First-principles data

## monoclinic TiCo2PdSi4 in Pm
PBEsol results
electronic DOS in a window of about ±0.2 eV centered on the Fermi energy: 0.481 states/eV per atom

## stannite Cu2ZnSiTe4 in I-42m, under uniaxial strain of -1.5% in the [110] direction
r2SCAN results
mean atomic volume: 26.4 Å³/atom

## tetragonal Na2O in P42/mnm
MACE-MPA-0 (machine-learned potential) results
G_Hill: 14.82 GPa
Young's modulus (Voigt–Reuss–Hill average): 38.45 GPa
C11: 35.76 GPa
C12: 31.14 GPa
C13: 19.46 GPa
C33: 80.64 GPa

## tetragonal Sc5Co4Sb in P4/mmm
SevenNet-l3i5 (machine-learned potential) results
C44: 11.59 GPa
ν (Hill average): 0.412
vL (polycrystal): 4.788 km/s
transverse elastic wave velocity in the polycrystal: 1.851 km/s
Debye temperature from elastic constants: 242.8 K

## Si2H2Cl4 in P21/c, at 6 GPa
r2SCAN+rVV10 results
a-axis lattice constant: 6.614 Å
lattice constant b: 5.759 Å
lattice constant c: 7.498 Å
ρ_calc: 2.419 g/cm³
mean distance to the closest neighbouring atom: 1.747 Å
smallest first-neighbour distance of chlorine: 2.033 Å

## trigonal Fe2Si in P-3m1
HSE06 results
electronic DOS in a window of about ±0.2 eV centered on the Fermi energy: 0.334 states/eV per atom
spin polarization near EF: -22.76 %
maximum atom-resolved spin moment: 2.974 μB

## tetragonal NaF5 in I41/amd
r2SCAN results
a-axis lattice constant: 5.511 Å
lattice constant c: 10.19 Å
ρ_calc: 2.531 g/cm³
mean distance to the closest neighbouring atom: 1.793 Å
smallest first-neighbour distance of sodium: 2.334 Å
distance from Na to its farthest first-shell neighbor: 2.334 Å

## tetragonal RuIn3 in P42/mnm, -1.5% equibiaxial strain in (110)
EV93 results
computed bandgap energy: 0.23 eV